Crystal; Space group; Method; Result
tetragonal AgGa2Sc; P4/mmm; r²SCAN; "imaginary part of the interband dielectric function at 0.5 eV 29; imaginary part of the interband dielectric function at 0.75 eV 34; imaginary part of the interband dielectric function at 1 eV 26; imaginary part of the interband dielectric function at 1.25 eV 23; imaginary part of the interband dielectric function at 1.5 eV 21; imaginary part of the interband dielectric function at 2 eV 19"
hexagonal Al3Ga2SnSr5; P-6m2; r²SCAN; "shear modulus μ 26.7 GPa; E-modulus 65.6 GPa; Poisson coefficient 0.23; ρ 4.18 g/cm³; bulk modulus −V(∂P/∂V) 40.2 GPa; universal anisotropy factor AU 0.02"
HfNb3C4; Cmmm; r²SCAN; average imaginary part of the interband relative permittivity (800–2500 nm) 18
Y2AlCrO6; P21/c; r2SCAN+U; "chromium electric field gradient (Vzz) 0.78 ×10²¹ V/m²; ηQ(Cr) 0.47; magnitude of the Cr quadrupole coupling constant 2.84 MHz; highest Cr NQR frequency 1.47 MHz"
triclinic BrClS2; P1; HSE06; calculated band-gap energy 3.0 eV
cubic AuCl6Fr2Tl; Fm-3m; r2SCAN+rVV10; "Tl 6s orbital occupancy per atom 1.3; occupied Tl 6s band center relative to the Fermi level -5.37 eV; Tl 6p orbital occupancy per atom 1.2; Au 5d orbital occupancy per atom 9.5; occupied Au 5d band center relative to the Fermi level -3.07 eV; Cl 3p orbital occupancy per atom 5.5"
tetragonal BiGa2Sb; I-42d; r2SCAN+rVV10; "ε1 at 633 nm 8.8; ε2 at 633 nm 17"
trigonal O9Sr3Ti2Zr; P-3m1; r²SCAN; "energy above hull (E_hull) 21 meV/atom; cohesive energy 6.55 eV atom⁻¹; ρ 5.19 g/cm³"